Calculated properties

Crystal & Space group & Case & Method & Remark & Result \\
\hline
a-HfO$_2$ with a surface OH coverage of 6.7 per nm² & - & reaction Ru(dmpd)2 → Ru(dmpd)* + dmpd* (Ru(dmpd)2 = bis(2,4-dimethylpentadienyl)ruthenium), in-plane cell area 1.19 nm² & r²SCAN+rVV10 & not checked against measurements; one patch of a glass that a learned potential made; other bonds change too & reaction energy to the adsorbed products, relative to the separated reactants 1.06 eV \\
aqueous equilibrium [Fe(H2O)6]³⁺ + C2H4O7P2⁴⁻ ⇌ [Fe(C2H5O7P2)(OH)(H2O)3]⁻ + 2 H2O & - & ligand, in any protonation state: 1-hydroxyethane-1,1-diphosphonate & LC-ωPBE-D3(BJ)/SMD//B3LYP-D4 with no outer waters & the same calculation in ωB97M-V/SMD missed its lab check; the method's mean absolute error on like measurements is 8.8 log units & log10 of the complex formation constant at 25 °C 56.5 \\
polar orthorhombic (Pca21) Hf0.5Zr0.5O2 with Ge on 6.25% of the cation sites and uncompensated vacancies on 3.12% of the O sites & - & stress-free, one quasi-random Hf15Zr15Ge2O62 cell & r²SCAN+rVV10 & - & mean Bader net atomic charge on germanium 1.34 e; mean Bader net atomic charge on hafnium 2.72 e; mean Bader net atomic charge on zirconium 2.68 e; mean Bader net atomic charge on oxygen -1.35 e \\
SiOCH modeled as methylated amorphous SiO$_2$ with 2.8 Si-CH$_3$ and 1.4 OH groups per nm², following O-H* + MoOF$_4$ → O-MoOF$_3$* + HF & - & reaction MoOF3* + H2 → MoHF3(OH)*, cell footprint 1.45 nm², gas pressure set to 10 Pa & transition-state theory on optB88-vdW//r²SCAN+rVV10 & not checked against measurements; one patch of a glass that a learned potential made; the adsorbed and transition states count from slightly different forms of the surface; the product can fall back, so it assumes a further step that takes 1 s; the reference surface relaxed to a lower form; the slab may have a lower form; with estimated vibrations & log10 of the net rate per site in s⁻¹ at 150 °C, ignoring competing reactions -25.6; log10 of the net rate per site in s⁻¹ at 250 °C, ignoring competing reactions -22.9; log10 of the net rate per site in s⁻¹ at 350 °C, ignoring competing reactions -21.1; log10 of the net rate per site in s⁻¹ at 450 °C, ignoring competing reactions -19.8 \\
H/Si(100)-(2×1) at one H per dimer atom & - & reaction Si-H* + Mo(NMe2)4 → Si-NMe2* + MoH(NMe2)3 (Mo(NMe2)4 = tetrakis(dimethylamido)molybdenum), in-plane cell area 1.18 nm² & rev-vdW-DF2//r²SCAN+rVV10 & r2SCAN+rVV10 missed its lab check on barriers; from a constrained structure, not a true saddle & transition-state energy relative to the separated reactants 0.24 eV \\
an isolated pair of neutral Pd and Hg atoms & - & lowest electronic state found, head-on collision, by centre-of-mass energy & scalar-relativistic LDA & not checked against measurements & distance of closest approach at 1000 eV 0.748 Å; distance of closest approach at 3000 eV 0.551 Å \\
alpha-Al$_2$O$_3$ & R-3c, rhombohedral & Mo incorporated on the Al sublattice (Mo$_{\mathrm{Al}}$) & DD-RSH-CAM & - & Mo–O nearest-neighbour bond length for charge +3 1.78 Å; distance of the Mo atom from the lattice site, charge +3 0.01 Å; Mo–O nearest-neighbour bond length for charge +2 1.81 Å; distance of the Mo atom from the lattice site, charge +2 0.04 Å; Mo–O nearest-neighbour bond length for charge +1 1.95 Å; distance of the Mo atom from the lattice site, charge +1 0.01 Å \\
amorphous multicomponent oxide with In, Ga and Zn cations in a mole ratio of 2:2:1 & - & O atom (bonded to 1 In, 2 Ga and 1 Zn at 1.85 to 2.33 Å), melt-quench model no. 1, without defects & HSE06 on r²SCAN geometries & such values missed their lab check; a learned potential made the glass & ¹⁷O quadrupolar coupling constant C_Q 3.92 MHz \\
loss of N$_2$ from Ni(CO)(N$_2$) to give Ni(CO) in the gas phase & - & - & PBE0-D3(BJ)//ωB97X-D3(BJ) & not checked against measurements & BDE(0 K) 1.22 eV \\
gas-phase reaction CHF3 → CF2 + HF & - & - & PBE0-D3(BJ) & - & transition-state imaginary frequency, given as a positive number 1238 cm^-1; length of the breaking C-F bond in the transition state 1.977 Å; length of the breaking C-H bond in the transition state 1.204 Å; length of the forming F-H bond in the transition state 1.236 Å \\
shorted FeCAP made of (001)-oriented Pca21 Hf$_{0.5}$Zr$_{0.5}$O$_2$ and Mo(110) electrodes & - & 8 cation planes thick, ordered alloy, bcc Mo strained to fit the film, abrupt single-domain model, polarization counted from cubic fluorite, with 1/6 O removed for each outermost cation at its top interface & RPBE on r²SCAN+rVV10 geometries & not checked against measurements; such voltages were far off in lab checks, mostly with the wrong sign & internal bias voltage at zero displacement field (top minus bottom electron barrier height) 0.06 V \\
gaseous Ga(EtCp)Me2⁺ & - & doublet, rearranged, cation of: (ethylcyclopentadienyl)dimethylgallium & ωB97X-D3(BJ) & - & Hirshfeld partial charge on gallium 0.57 e; spin population (Hirshfeld) of the gallium atom 0.02 \\
hydroxylated monoclinic ZrO$_2$ (-111) facet with 4.5 μ-OH groups per nm² & - & surface Zr atom (bonded to 6 O, and to O of the adsorbate; 1.6 Å below the adsorbate-free surface's top heavy atom) beside the adsorbed product of the step OH* + MeSO3H → O3SMe* + H2O, 0.75 nm⁻² coverage & PBEsol ΔSCF on r²SCAN+rVV10 geometries & its lab check passed, but had no case like this; its calibration, in a metal, may not carry over; the product may have lower forms; less sure for a transition metal in a compound & Zr 3d5/2 XPS binding energy referred to the vacuum level of the surface before adsorption and calibrated to a single measured peak 185.55 eV \\
F atom in an interstitial site of the asymmetric 70° (10 -6 -4 1)/(8 -6 -2 -9) GB in hcp Ru & - & position 57 in the MLIP stability order of 79 sites (most stable = 1), coverage of 0.99 solute atoms per nm² & LAK + Landauer transport & the same calculation in r2SCAN missed its lab check on pure metals' clean boundaries; it moved off that site as it relaxed & solute contribution to the specific grain boundary resistance 0.030 fΩ m²; areal resistance 0.795 fΩ m²; R̄ (incident from (10 -6 -4 1) grain) 52.9 %; R̄ (incident from (8 -6 -2 -9) grain) 58.5 %; Landauer conductance divided by cross-sectional area 0.7001 ×10¹⁵ S/m² \\
TiO$_2$ in the rutile structure with Sc on 2 of the Ti sites and 1 O site left vacant in 8 formula units & - & film orientation: (110), biaxial strain: +2%, configuration: lowest-energy found, space group: Imm2 & r²SCAN+rVV10 & not checked against measurements; for one orientation of the dopants & relative contribution of O orbitals to the VB edge 0.99; Ti-projected weight of the conduction band edge 0.91; O-projected weight of the conduction band edge 0.07 \\
HfO$_2$ (Pca2₁) doped with Ce at 6.25% of the cation sublattice & - & lattice-matched to the polar phase's (111) plane under -2% biaxial strain, own minimum-energy orientation, cation disorder from a single Hf$_{30}$Ce$_2$O$_{64}$ SQS & HSE06 on r²SCAN+rVV10 geometries & not checked against measurements & HOMO energy relative to the polar Pca2_1 film, anion-aligned 0.00 eV; CBM relative to the polar Pca21 film's CBM, anion-aligned 0.00 eV \\
amorphous multicomponent oxide with In, Ga and Zn cations in a mole ratio of 3:1:2 & - & Ga atom (bonded to 4 O; 3.50 Å from the defect) at an O vacancy holding one H (charge +1; as H on metal; the missing O was bonded to 2 In and 1 Ga; nearest metals Ga at 1.8 Å, In at 2.2 Å, In at 2.4 Å, Ga at 3.4 Å and Zn at 3.5 Å) & LAK on r²SCAN geometries & such values missed their lab check; a learned potential made the glass; the sign means little, as η is near 1 & ⁷¹Ga quadrupole coupling constant (C_Q) -11.4 MHz \\
a-InGaZnO$_4$ obtained at a quenching rate of 270 K ps⁻¹ & - & Ga atom (bonded to 4 O; 3.62 Å from the defect) at an O vacancy (charge +2; the missing O was bonded to 1 In and 2 Ga; nearest metals Ga at 1.6 Å, Ga at 2.1 Å, In at 2.3 Å, In at 3.3 Å and Zn at 3.6 Å) & HSE06 on r²SCAN geometries & such values missed their lab check; a learned potential made the glass; includes a lasting rearrangement of the glass & ⁷¹Ga quadrupole coupling constant (C_Q) 18.3 MHz \\
the gas-phase dissociative electron attachment e⁻ + Se(SMe)2 → Se(SMe)⁻ + SMe & - & - & B2GP-PLYP-D3(BJ)//ωB97X-D3(BJ) & not checked against measurements & thermochemical threshold E$_{th}$(0 K) 0.31 eV \\
Mg-doped layered hexagonal ZnO (33.3% of cation sites, layers held flat) & - & in-plane lattice fixed to that of wurtzite (0001) at +2% biaxial strain, one Zn$_{32}$Mg$_{16}$O$_{48}$ special quasirandom structure & r2SCAN & not checked against measurements & unit-cell parameter a 3.312 Å; cell length c 4.574 Å \\
tetragonal Al$_3$Nb & I4/mmm, tetragonal & randomly placed Al vacancies, D0₂₂-type, defect concentration 8% on the aluminum sublattice, 6.2 per 100 sites overall & r²SCAN on PBEsol geometries & - & Fermi-level DOS per atom 0.45 states/(eV atom) \\
initially bare β-Si3N4(10-10), after replacing 2 N by 3 O at 0.8 places per nm² & - & reaction 2 N(surface) + 3/2 O2(g) → 3 O(surface) + N2(g), 1.32 nm² cell & rev-vdW-DF2//r²SCAN+rVV10 & not checked against measurements; a rebuilt layer, which a real surface needn't reach & integral reaction energy at this coverage, averaged from zero coverage -12.36 eV \\
zinc blende Al0.75Sc0.25N with Si on 6.25% of the cation sites and compensating vacancies on 2.08% of the cation sites & - & stress-free, one quasi-random Al32Sc12Si3N48 cell & PBEsol & the same calculation in HSE06 missed its lab check & calculated band-gap energy (counting any defect levels) 1.87 eV \\
gas-phase dissociative electron attachment e⁻ + AlCl2(NEtMe) → AlCl2 + NEtMe⁻ & - & - & ωB97M-V//ωB97X-D3(BJ) & not checked against measurements & thermochemical threshold E$_{th}$(0 K) 3.45 eV \\
4H-SiC & - & C–B complex (C$_{\mathrm{i}}$–B$_{\mathrm{C}}$), 4H polytype, charge 0, spin 1/2, on the quasi-cubic site of C, about Cs symmetry, nucleus: C with 1 B at 1.39 Å and 2 Si at 1.77 Å, with the most spin & r²SCAN on HSE06 geometries & this charge is never the stable one; in a test radical the isotropic part was over 25% off the all-electron value & carbon-13 contact hyperfine coupling 93.1 MHz; axial component b of the carbon-13 hyperfine tensor (A∥ = a + 2b) 46.2 MHz \\
Al(CH3CH(CH2)CH3)3 adsorbed on Al/Ni-terminated NiAl(110) precovered with 3.0 (Cp) per nm² & - & slab cell with a surface area of 1.64 nm² & r²SCAN+rVV10//rev-vdW-DF2 & the same calculation in rev-vdW-DF2 missed its lab check on clean surfaces; it may split as it lands & E$_{ads}$ (negative if bound) -1.15 eV \\
wurtzite ZnO & - & H–H complex (H$_{\mathrm{i}}$–H$_{\mathrm{i}}$), charge 0, C3v symmetry, local vibrational mode: the highest of 3, mainly a stretch of H-H & r2SCAN & - & fraction of the mode's kinetic energy on the other of the two defect H atoms 0.51; kinetic energy distribution (KED) fraction for one of the two H atoms in the defect 0.49; angle between the c axis and the displacement of the other of the two H atoms in the defect 1 deg \\
asymmetric 54.0° grain boundary (-2 -11 8)/(-4 -1 2) (Σ63) in bcc Mo & - & - & RPBE & not checked against measurements & specific grain boundary energy 1.8 J/m² \\
the reaction RhCl3* + BH2* → RhCl2* + BH2Cl* on Rh(111) & - & - & harmonic transition-state theory on RPBE//rev-vdW-DF2 & - & common logarithm of the rate constant of the forward reaction in s⁻¹ per site, at 200 °C and unit coverages 6.0; common logarithm of the rate constant of the forward reaction in s⁻¹ per site, at 300 °C and unit coverages 7.1; common logarithm of the rate constant of the forward reaction in s⁻¹ per site, at 400 °C and unit coverages 7.8; log10 of the reverse rate coefficient in s⁻¹ per surface site at 300 °C, for unit coverages of the reacting species 7.6 \\
aqueous [NiF2(H2O)4]⁺ & - & octahedral, doublet & B3LYP-D4/C-PCM with no outer waters & - & interatomic distance between bonded nickel and fluorine atoms 1.784 Å; shortest Ni–OH2 bond length 2.016 Å; longest Ni–O(aqua) distance 2.024 Å \\
gaseous TiCl4(SMe2)⁺ & - & doublet, in loosely held pieces, cation of: tetrachloro(dimethyl sulfide)titanium & ωB97X-D3(BJ) & - & ZPVE 2.246 eV \\
(110) ZnF$_2$ & - & reaction Zn* + 2 F* + Ga(NMe2)3(g) → Zn vacancy + ZnF(NMe2)(g) + GaF(NMe2)2(g) at a top Zn atom (originally bonded to 5 F), 1.65 nm² slab cell & r²SCAN+rVV10 & this method missed its lab check on which materials etch & overall reaction energy per removed atom 3.86 eV \\